First-principles data

Calculations on NH3 adsorbed on Ru(10-15) precovered with 2.4 Me-amd per nm² (1.69 nm² cell, Me-amd: N,N'-dimethylacetamidinate) with RPBE//rev-vdW-DF2 (remark: the same calculation in rev-vdW-DF2 missed its lab check on clean surfaces; the clean surface's cell may differ in width) yield a ΔΔE_ads vs. clean surface (positive = weaker binding) of 0.67 eV.